Calculated properties

compound & symmetry & case & functional & remark & result \\
\hline
β-phase Si$_{3}$N$_{4}$(0001) with 6.0 NH$_{2}$ and 6.0 NH per nm² and 1.3 HF per nm² adsorbed on it & - & simulation cell with a 1.50 nm² cross-section parallel to the surface & RPBE//r2SCAN+rVV10 & - & shift of the vacuum level from the unmodified surface (against the potential deep in the slab) 0.44 eV \\
CH$_{3}$Br* dissociation to CH$_{3}$* + Br* over Si-terminated TiSi(210) (lattice constants b < c < a) & - & - & rev-vdW-DF2 & not checked against measurements & reaction energy (each species adsorbed separately) -1.12 eV \\
gaseous ZnEt(tBu) & - & name: (tert-butyl)(ethyl)zinc & ωB97M-V//ωB97X-D3(BJ) & not checked against measurements & adiabatic ionization energy 7.60 eV \\
cubic BN (boron nitride) & F$\bar{4}$3m & 30-degree Shockley partial, slip vector 1/6⟨112⟩ on (111), dislocation line ∥ ⟨110⟩, minimum-energy core of those found, 12 Å between the two cores of the dipole & r²SCAN & not checked against measurements & prelogarithmic elastic factor 0.439 eV/Å; excess volume per unit length (mean of the B and N cores) 1.1 Å³/Å \\
cubic W (wolfram) & Im$\bar{3}$m & isolated [110] nanowire with a diameter of 0.8 nm, made, periodic cell containing 14 atoms & r²SCAN & magnetic here, unlike the bulk, perhaps spuriously; functionals differ widely on its moments; another spin state competes & largest atomic magnetic moment 0.10 μB; lowest atomic magnetic moment (negative if opposed to the largest) -0.01 μB; net sum of the atomic magnetic moments (per 14-atom cell) 0.72 μB \\
gas-phase dissociation NEt → CH3CHN + H & - & parent molecule: ethylnitrene & B2GP-PLYP-D3(BJ)//ωB97X-D3(BJ) & not checked against measurements & bond dissociation energy at 0 K 1.25 eV \\
tBuOH adsorbed on hydroxylated α-Al2O3(0001), with 15.3 bridging OH per nm² & - & non-dissociative adsorption, θ = 0.73 nm⁻² & rev-vdW-DF2//r2SCAN+rVV10 & not checked against measurements & adsorption energy (negative if bound) -0.80 eV \\
Ru(0001) slab with an ordered (2×2) overlayer of O adatoms in threefold hcp positions (¼ monolayer) & - & O atom (bonded to C, and to Ru of the surface) of intact adsorbed EtCOOH, adsorbed at a surface density of 0.99 × 10¹⁴ per cm² & r2SCAN ΔSCF on r2SCAN+rVV10 geometries & its lab check passed, but had no case like this & core-level O 1s binding energy (from the Fermi level, calibrated to one measured line) 532.14 eV \\
diamond cubic elemental silicon & - & complex of a substitutional antimony atom and a substitutional selenium atom, charge +1, atom: Si with 3 Si at 2.34 to 2.35 Å and 1 Se at 2.40 Å, 2.4 Å from the defect & HSE06 ΔSCF on r2SCAN geometries & such values missed their lab check; one k-point can split like atoms by about 0.3 eV; the frozen core may make Si's shifts 10 to 20% too large & core-level Si 2p binding-energy shift (relative to the perfect crystal) 1.04 eV \\
rutile germanium(IV) oxide & - & complex of arsenic incorporated on the germanium sublattice and a hydrogen interstitial defect, lowest-energy configuration for each charge state & DD-r2SCAN & the pair may not be bound; not checked against measurements & transition level above valence band (+2/0) 3.91 eV; pressure coefficient of the transition level's height above the valence band (+2/0) 30 meV/GPa; pressure coefficient of the transition level's depth below the conduction band (+2/0) 22 meV/GPa \\
In-Ga-Zn oxide (amorphous, 3:1:1 metal atomic ratio) & - & Zn atom (bonded to 4 O; to 5 O without the defect; 2.58 Å from the defect) at an O vacancy holding one H (charge +1; as H on metal; the missing O was bonded to 2 In and 2 Zn; nearest metals Zn at 1.8 Å, In at 2.2 Å, Zn at 2.6 Å, In at 3.1 Å and Ga at 3.1 Å) & r²SCAN & such values missed their lab check; a learned potential made the glass & quadrupole coupling C_Q of ⁶⁷Zn 10.9 MHz; field-gradient asymmetry η 0.34 \\
Si dangling bond (Ge, O, Si back bonds) near the interface in HfO$_{2}$/SiO$_{2}$/Si$_{0.75}$Ge$_{0.25}$(001) strained to match Si & - & 0.6 Å into the Si0.75Ge0.25 from interface 1, the upper (001) face of Si0.75Ge0.25 against SiO2, total charge 0, reaction: Si-H + NH3 → Si-NH2 + H2 & r2SCAN+rVV10 & one path at one site in one model; an end point may not be fully relaxed; the products have a lower arrangement; not checked against measurements & energy of the final state relative to the neutral passivated site alone and NH3 in the gas 0.58 eV \\
wurtzite-structure GaN with 4.17% of its cation sites occupied by Yb & - & zero pressure, one Ga$_{46}$Yb$_{2}$N$_{48}$ SQS & r2SCAN+rVV10 & not checked against measurements & electromechanical coupling kt² 2.2 % \\
isolated neutral N–Mn atom pair & - & lowest-lying state found, measured from the free-atom dissociation limit & scalar-relativistic CCSD(T) & not checked against measurements & interaction energy (0.4 Å apart) 734.1 eV; interaction energy (0.45 Å apart) 533.7 eV; interaction energy (0.5 Å apart) 386.9 eV; interaction energy (0.6 Å apart) 202.5 eV; interaction energy (0.7 Å apart) 106.6 eV; interaction energy (0.8 Å apart) 57.23 eV \\
reaction HI* → H* + I* on Al-terminated θ-CuAl2(001) precovered with 13.7 O per nm² & - & 1.46 nm² of surface per periodic cell & harmonic transition-state theory on r2SCAN+rVV10//rev-vdW-DF2 & the same calculation in rev-vdW-DF2 missed its lab check on clean surfaces' barriers; the surface itself rearranges; the layer rearranges into a lower form than its reference; the layer has a lower arrangement that the search missed; the barrier may be far too high, as the path may not begin at the reactant's lowest pose; the saddle has no imaginary mode on a rigid slab; counts from the reactant's rearranged layer; the top may be too high, as its layer is in a higher form than the reactant's; may include a further rebuilding of the surface; the saddle is mainly another motion than the bond's breaking & log10 of the backward rate constant in s⁻¹ (300 °C, per site at unit coverages) -18.3 \\
gas-phase ion-pair formation e⁻ + Zn(MeCp)2 → Zn(MeCp)⁺ + MeCp⁻ + e⁻ & - & - & PBE0-D3(BJ)//ωB97X-D3(BJ) & not checked against measurements & thermochemical threshold energy at 0 K 8.29 eV \\
Hf$_{0.5}$Zr$_{0.5}$O$_{2}$:Y (Pca2₁, 6.25% cation-site substitution, 1.56% of O sites vacant for charge balance) & - & (001) film, -2% biaxial strain, Hf$_{15}$Zr$_{15}$Y$_{2}$O$_{63}$ SQS cell, homogeneous polarization switching with polar and spacer layers interchanged & HSE06 on r2SCAN+rVV10 geometries & - & computed band gap (at the transition state) 5.17 eV \\
a-SiO$_{2}$ (4.1 OH/nm²) & - & dimethylbis(methylcyclopentadienyl)hafnium adsorbed on a full inhibitor layer of (dimethylamino)trimethylsilane (bound by SiMe3(NMe2) + H* → SiC3H9* + C2H7N; 2.8 per nm²), 1.45 nm² supercell, gas pressure 10 Pa & transition-state theory on ωB97M-V//r2SCAN+rVV10 & not checked against measurements; one patch of a glass that a learned potential made; the slab has a lower form; with estimated vibrations & log10 of the equilibrium fractional coverage by the intact molecule, ignoring reactions (250 °C) -8.2 \\
In$_{2}$O$_{3}$ with an amorphous structure & - & O atom (bonded to 4 In at 2.12 to 2.22 Å) (the higher in coupling of 2 such), pristine structure from quench run 3 & r2SCAN with semicore states & such values missed their lab check; a learned potential made the glass & quadrupole coupling C_Q of ¹⁷O 1.99 MHz \\
freestanding (10$\bar{1}$0)-oriented film of wurtzite AlN (P63mc, 5 cation layers thick) & - & zero adsorbate coverage & r2SCAN+rVV10 & not checked against measurements & surface energy (mean of both faces) 2.64 J/m²; energy relative to the bulk wurtzite (P63mc) phase 508.0 meV per cation; magnitude of the difference between its faces' vacuum levels 0.00 eV \\
single Y atom on freestanding monolayer 1H-WS$_{2}$ with one W and three adjacent S atoms removed from the upper face & - & transition-state structure for through-plane migration across the sheet & r2SCAN+rVV10 & - & deformation energy of the sheet 2.27 eV \\
isolated neutral Na–Xe atom pair & - & lowest state identified, atoms colliding head-on, vs. initial relative kinetic energy & scalar-relativistic Hartree-Fock & not checked against measurements & distance of closest approach (at 1000 eV) 0.526 Å \\
H$_{2}$O$_{2}$(ads) on Cu(111) & - & - & optB88-vdW//rev-vdW-DF2 & the same calculation in rev-vdW-DF2 missed its lab check on binding energies & harmonic free energy of adsorption at 10 Pa (200 °C) 0.65 eV; harmonic free energy of adsorption at 10 Pa (300 °C) 0.86 eV; harmonic free energy of adsorption at 10 Pa (400 °C) 1.07 eV \\
a-InGaZnO$_{4}$ at a low density of 5.24 g/cm³ & - & Ga atom (bonded to 4 O; 2.54 Å from the defect) at interstitial H (charge -1; as a hydroxyl; nearest metals Ga at 2.5 Å, In at 2.8 Å, Zn at 3.1 Å, Ga at 3.2 Å and Zn at 5.4 Å) & HSE06 on r2SCAN geometries & such values missed their lab check; a learned potential made the glass; it may ionize in a larger cell; metals trap two of the electrons, and in HSE06 such forms are almost never as stable as charge +1; includes a lasting rearrangement of the glass & quadrupole coupling C_Q of ⁷¹Ga 18.1 MHz \\
gaseous CF3CF2CH3 & - & name: 1,1,1,2,2-pentafluoropropane & binary-encounter-Bethe (BEB) theory on Hartree-Fock orbitals with an ωB97M-V threshold & not checked against measurements; its ionization threshold is unsure & total electron-impact ionization cross section at 15 eV 0.105 Å²; total electron-impact ionization cross section at 20 eV 0.843 Å²; total electron-impact ionization cross section at 30 eV 3.70 Å²; total electron-impact ionization cross section at 50 eV 7.31 Å²; total electron-impact ionization cross section at 70 eV 8.91 Å²; total electron-impact ionization cross section at 100 eV 9.70 Å² \\
Y- and Nb-codoped o-Hf$_{0.5}$Zr$_{0.5}$O$_{2}$ (Pca2₁), Y at 12.5% and Nb at 12.5% of the cation sublattice & - & fully relaxed (zero stress), one Hf$_{12}$Zr$_{12}$Y$_{4}$Nb$_{4}$O$_{64}$ SQS realization, single ferroelectric domain, Voigt axes 1 ∥ long lattice vector and 3 ∥ P counted from fluorite & GGA-PBEsol & not checked against measurements & piezoelectric constant d33 -2.7 pm/V; piezoelectric constant d31 -4.3 pm/V; piezoelectric constant d32 -2.5 pm/V; piezoelectric constant d15 -3.9 pm/V; piezoelectric constant d24 10.3 pm/V; piezoelectric constant d33,f of a clamped film (along c) -4.76 pm/V \\
the gas-phase ion-pair formation e⁻ + SnCpMe3 → SnCpMe2⁺ + CH3⁻ + e⁻ & - & - & ωB97M-V//ωB97X-D3(BJ) & not checked against measurements & thermochemical threshold energy at 0 K 8.78 eV \\
polar orthorhombic (Pca21) ZrO$_{2}$ & - & coherently strained (011) film, 0% biaxial, single ferroelectric domain, 1-axis long, 3-axis parallel to the fluorite-referenced polarization & GGA-PBEsol & not checked against measurements & elastic constant C44 82 GPa; elastic constant C55 85 GPa; elastic constant C66 121 GPa \\
TiN(111) covered by 2/3 ML O + 1/3 ML OH, both on the N sites that continue the bulk lattice & - & reacted SF6 (split into F4S (with no bond to the surface) and 2 × F (on Ti)), adsorbed at a surface density of 1.08 × 10¹⁴ per cm² & r2SCAN on r2SCAN+rVV10 geometries & an idealized termination; other products may be lower & work function with the adsorbate 4.85 eV \\
Ir(111) (clean surface) & - & Sn atom (in Cl3Sn; bonded to 3 Cl, and to Ir of the surface) of reacted SnCl4 (split into Cl3Sn (on Ir) and Cl (on Ir)), adsorbed at a surface density of 0.98 × 10¹⁴ per cm² & RPBE ΔSCF on r2SCAN+rVV10 geometries & not checked against measurements; other products may be lower & core-level Sn 3d5/2 binding-energy shift (relative to Sn bonded to 4 Cl in gaseous SnCl4, after adding the adsorbate-free surface's work function) -3.95 eV \\
cubic ZrNi$_{4}$Zn & F$\bar{4}$3m & at the r2SCAN equilibrium geometry & HSE06 + Boltzmann transport with a constant mean free path & the same calculation in r2SCAN missed its lab check & ordinary weak-field Hall coefficient at 295 K (negative if electron-like) 2.10 ×10⁻¹⁰ m³/C \\
O-substituted N site in an a-HfO$_{2}$ stack with TiN(111) electrodes on both sides and 5.2 more O per square nanometre & - & N = 8.6×10¹³ cm⁻², inside the electrode at 3.6 Å from interface 1, first shell of 6 Ti & LAK & one site in one model & Bader charge of the O atom -1.47 e \\